Computed values

Formula  Case  Theory  Remark  0/-2 trap level above the valence band edge of amorphous In3GaZn2O8 [eV]
O_i near the a-HfO2/a-In3GaZn2O8 interface  interface 2, 4.3 Å into a-In3GaZn2O8, bonds to 1 In + 2 O (q = +2) and to 3 In + 1 Zn (q = -2)  TASK  one site in one model; the glass itself may hold the carrier; includes a wider rearrangement of the stack; not converged with the cell's size; the same calculation in HSE06 missed its lab check  0.37